Calculations on YSc3Al4Si4 [Cm, monoclinic] with PBEsol yield a Debye temperature derived from elastic moduli of 550.0 K.
With r2SCAN, we obtain for LaInS2 [R-3m] a Debye temperature derived from elastic moduli of 226.2 K.
With HSE06, we obtain for ZrAuAl [P-6m2, hexagonal] a Debye temperature derived from elastic moduli of 349.9 K.
Calculations on NaAuF6 [R-3] with vdW-DF-C09 yield a Debye temperature derived from elastic moduli of 246.7 K.
Calculations on In3BP3As [Amm2, orthorhombic] with PBEsol yield a Debye temperature derived from elastic moduli of 318.6 K.
Calculations on Cu3Ag [P-6m2, hexagonal] with PBEsol yield a Debye temperature derived from elastic moduli of 316.8 K.
With PBEsol, we obtain for KGaO2 [I-42d, tetragonal] a Debye temperature derived from elastic moduli of 366.7 K.
Calculations on wurtzite MgS (input structure: wurtzite (B4)) with PET-OMAD-S (machine-learned potential) yield a Debye temperature derived from elastic moduli of 323.9 K.
Calculations on Cd2ZnS2Te [Imm2, orthorhombic] with PBEsol yield a Debye temperature derived from elastic moduli of 219.3 K.
Calculations on Al2SSe2 [C2/m, monoclinic] with PBEsol yield a Debye temperature derived from elastic moduli of 379.0 K.
With PBEsol, we obtain for Ru2PtNi [P4mm] a Debye temperature derived from elastic moduli of 461.8 K.
Calculations on Hf2WTiSi4 [Pmm2] with PBEsol yield a Debye temperature derived from elastic moduli of 365.8 K.